First-principles data

According to r²SCAN, intermetallic IrIn (Pm-3m) (remark: the magnetic order is undecided) has a magnetization M of 0.05 μB/atom. According to r²SCAN, intermetallic TiV6Cr (Pm-3) has a magnetization M of 0.01 μB/atom. At the optB86b-vdW level, intermetallic Sr2CuGa (R3m) shows a magnetization M of 0.00 μB/atom. At the r²SCAN level, Ta3ZnN (Cmcm) shows a magnetization M of 0.00 μB/atom. At the r²SCAN level, Nb4N5 (I4/m) shows a magnetization M of 0.00 μB/atom. At the r²SCAN level, intermetallic LaCu2Ga2 (I4/mmm) shows a magnetization M of 0.00 μB/atom. According to r²SCAN, the titanium vanadium carbide TiV2C2 (Immm) has a magnetization M of 0.00 μB/atom. According to r²SCAN+rVV10, the lead holmium telluride PbHo5Te4 (I4/m) (remark: 4f moments left out) has a magnetization M of 0.00 μB/atom. At the r²SCAN+rVV10 level, intermetallic Ti4MnBi2 (I4/mcm) shows a magnetization M of 0.14 μB/atom. According to r²SCAN, intermetallic LaRu2Al10 (Cmcm) has a magnetization M of 0.00 μB/atom. According to GGA-PBEsol, half-Heusler NiSbZn has a magnetization M of 0.00 μB/atom. According to r²SCAN+rVV10, MgSSeZn (P3m1) has a magnetization M of 0.00 μB/atom. According to GGA-PBEsol, Sr5Ge2Bi (I4/mcm) has a magnetization M of 0.00 μB/atom. At the HSE06+D3 level, silicon monotelluride (SiTe) (Cmc21) shows a magnetization M of 0.00 μB/atom. At the r²SCAN+rVV10 level, cubic sodium selenoantimonate shows a magnetization M of 0.00 μB/atom. At the r²SCAN level, the yttrium gold antimonide YAuSb (P63/mmc) shows a magnetization M of 0.00 μB/atom.